Calculated properties

## intermetallic Sc3Pt2 [#164]
r²SCAN results
ρ × λ parallel to the c axis: 15.63 10⁻¹⁶ Ω m²

## ScZnAlO4 [R3m], -3.6% uniaxial strain along [0001]
HSE06 results
calculated direct gap Eg,dir: 5.232 eV

## intermetallic TaMo5 [#10]
r²SCAN results
remark: without LO-TO splitting
highest Γ-point phonon frequency: 276 1/cm

## intermetallic Hf5Ni [#123]
PBEsol results
lowest ω_opt(Γ) (< 0 if imaginary): 50.88 1/cm

## ZrHf2S3Se3 [P3m1]
r²SCAN+rVV10 results
mh* (harmonic average over directions): 0.318 m0

## indium aluminum gallium nitride (In4AlGaN6) [#6]
LDA (VWN) results
calculated bandgap: 0.24 eV

## ordered Ba0.5Ca0.5In0.25Ga0.75Al [#107]
PBEsol results
formation enthalpy: -0.39 eV atom⁻¹

## ordered AlP0.4As0.4Sb0.2 [#44]
PBEsol results
electron band mass: 0.35 m0

## ordered Mg0.5Hg0.5S [#12], fixed MgHgSe2 cell
r²SCAN0 results
calculated direct gap Eg,dir: 3.728 eV

## RbLiWO4 [I-4], -3.6% uniaxial strain along [001], other dimensions held
HSE06 results
calculated bandgap: 6.55 eV

## ordered GeS0.5Te0.5 [#8], biaxial ε∥ = +1.5%, (100) plane
SevenNet-l3i5 (machine-learned potential) results
remark: doubtful: it relaxed to a cell whose proportions differ from the given one's by over 8%; without LO-TO splitting
highest Γ-point phonon frequency: 211 1/cm

## intermetallic WRu2Ni [#123], ε_[001] = -2%, uniaxial
r²SCAN-L results
average volume per atom: 13.5 Å3/atom

## ordered BaAuAgSn0.5Ge1.5 [#5]
r²SCAN results
bulk elastic modulus: 66 GPa

## zirconium platinum sulfide (ZrPt2S6) [#12]
HSE06+D3(BJ) results
calculated direct gap Eg,dir: 1.781 eV

## thallium tantalum selenide (Tl3TaSe4) [#217]
r²SCAN results
lowest ω_opt(Γ) (< 0 if imaginary): 27.81 1/cm

## ordered Cd0.8Zn0.2S0.6Te0.4 [#160]
HSE06 results
calculated direct gap Eg,dir: 0.658 eV

## rubidium niobium selenide (RbNbSe3) [#36], (001) biaxial strain, ε∥ = +2%, ε⊥ = 0
HSE06 results
calculated bandgap: 0.59 eV

## ordered ZnS0.5Se0.5 [#156], biaxial ε∥ = -0.5%, (0001) plane
HSE06 results
calculated direct gap Eg,dir: 2.685 eV

## Ge1 Si3 Ta1 W1 [#38]
HSEsol results
calculated bandgap: 0.00 eV

## MgInAlO4 [R3m]
vdW-DF-cx results
mh* (harmonic average over directions): 2.571 m0

## C1 Ge1 Si2 [#186], (0001) biaxial strain, ε∥ = -2.25%, ε⊥ = 0
r²SCAN results
near-Fermi-level density of states (DOS, window half-width ≈ 0.2 eV): 0.177 states/eV per atom
elastic strain energy: 12.68 meV per atom
mean in-plane stress (negative in compression): -6.308 GPa

## intermetallic NbRuRhCu [#47], fixed NbRuNiCu cell
r²SCAN results
lowest ω_opt(Γ) (< 0 if imaginary): 163.1 1/cm
electron-phonon mass enhancement parameter λ: 0.383
electron mean free path at 300 K: 4.670 nm

## La6Zn4AlIn [I4/mmm]
PBEsol results
remark: without LO-TO splitting
highest Γ-point phonon frequency: 195 1/cm

## Ge2 Mo1 Si2 Ti1 [#38], +2% uniaxial deformation along [001], cell otherwise fixed
r²SCAN results
near-Fermi-level density of states (DOS, window half-width ≈ 0.2 eV): 0.405 states/eV per atom
elastic strain energy: 6.072 meV per atom
longitudinal stress in uniaxial tension (+) or compression (−): 6.570 GPa